Simulation summary

β-Si$_3$N$_4$(0001) functionalized with NH$_2$ at 6.0/nm² and NH at 6.0/nm², band of the wag of SiH2 bonded to I and N (one mode per cell) at the reacting site after the step N-H* + SiH2I2 → N-SiH2I* + HI, 1.5 nm² cell by r2SCAN+rVV10 (remark: the product may have lower forms) -> contrib. of named motion to band 67 %
hydroxylated (0001) surface of α-Al$_2$O$_3$ at a bridging OH coverage of 15.3 nm⁻², band of the antisymmetric Mo-F stretch of F bonded to Mo (mixed with the Mo-O stretch of OH bonded to Mo; bend of OH bonded to two Al; the higher in wavenumber of 2 such; one mode per cell) at the reacting site after the step O-MoF5* + H2O → O-MoF4(OH)* + HF (earlier: MoF6 binds at O-H and loses F as HF), 1.4 nm² cell by r2SCAN+rVV10 (remark: the product may have lower forms; less sure, as it couples to atoms that were held) -> contrib. of named motion to band 50 %
SiO$_2$(101) (α-cristobalite, 4.9 single silanols/nm²), band of the rock of CH3 bonded to C (the 2nd highest in wavenumber of 3 such; 2 modes per cell) at the reacting site after the step O-H* + Hf(NEtMe)4 → O-Hf(NEtMe)3* + HNEtMe, 1.6 nm² cell by r2SCAN+rVV10 (remark: the product may have lower forms) -> contrib. of named motion to band 25 %
bare Si(001) slab with the (2×1) reconstruction, band of the twist of SiH2 bonded to two Si (mixed with the wag of SiH2 bonded to two Si; one mode per cell) at the reacting site after the step Si2H6(g) → Si2H5* + H* (at the two atoms of one dimer (bare Si and bare Si)), 2.4 nm² cell by r2SCAN+rVV10 (remark: the product may have lower forms) -> contrib. of named motion to band 40 %
bare AlN(10-10), band of the umbrella of CH3 bonded to N (mixed with the antisymmetric deformation of CH3 bonded to N; the lower in wavenumber of 2 such; one mode per cell) at the reacting site after the step SiMe3(NMe2) → SiMe3* + NMe2*, 0.9 nm² cell by r2SCAN+rVV10 (remark: the product may have lower forms) -> contrib. of named motion to band 75 %
one-third dissociated H$_2$S monolayer on zinc-blende ZnS(110) (one molecule per surface Zn, fragments SH and H), band of the bend of SH bonded to Zn (mixed with the bend of SH bonded to three Zn; one mode per cell), 1.2 nm² cell by r2SCAN+rVV10 -> contrib. of named motion to band 68 %
GaN(0001), with three Cl for every four top Ga atoms, band of the Ga-Cl stretch of Cl bonded to Ga (mixed with the motion of the slab's own bonds; 3 modes per cell), 1.0 nm² cell by r2SCAN+rVV10 (remark: the slab has an unscreened polarization field; less sure, as it couples to atoms that were held) -> contrib. of named motion to band 78 %
hydroxylated monoclinic HfO$_2$($\bar{1}$11) slab carrying 2.3 bridging and 2.3 terminal OH groups per square nanometer, band of the rock of CH3 bonded to C (mixed with the twist of CH2 bonded to C and Zn; the higher in wavenumber of 2 such; one mode per cell) at the reacting site after the step O-H* + ZnEt2 → O-ZnEt* + C2H6, 1.3 nm² cell by r2SCAN+rVV10 (remark: the product may have lower forms) -> contrib. of named motion to band 45 %
bare Ru(0001), band of the skeletal bend at N bonded to two C and two Ru (mixed with the skeletal bend at Ru bonded to N and 9 Ru; the 3rd highest in wavenumber of 3 such; one mode per cell) at the reacting site before the step NMe2* + H* → HNMe2 (earlier: HNMe2 dissociates at a bond to H), 1.0 nm² cell by r2SCAN+rVV10 -> contrib. of named motion to band 48 %